Computed values

With HSE06 on r2SCAN geometries, we obtain for an O atom (bonded to 1 In, 1 Ga and 1 Zn; 3.39 Å from the defect) at an O vacancy holding one H (charge +1; as H on metal; the missing O was bonded to 2 Ga and 1 Zn; nearest metals Zn at 2.0 Å, Ga at 2.5 Å, Ga at 3.3 Å, In at 3.6 Å and In at 3.7 Å) in amorphous InGaZnO4 of low density (4.75 g/cm³) (remark: such values missed their lab check; a learned potential made the glass; includes a lasting rearrangement of the glass) a ¹⁷O QCC (C_Q) of 5.96 MHz.